{"compound": "InGaZnO4 (amorphous)", "system": "11 O atoms (those within 4 Å of the defect) at an O vacancy (charge 0; the missing O was bonded to 3 In and 1 Ga; nearest metals Ga at 1.4 Å, In at 1.9 Å, In at 2.2 Å, In at 2.6 Å and Ga at 3.4 Å)", "method": "r2SCAN meta-GGA", "remark": "not checked against measurements; a learned potential made the glass", "average initial-state O 1s BE shift vs. the same atoms in the defect-free cell [eV]": 0.00}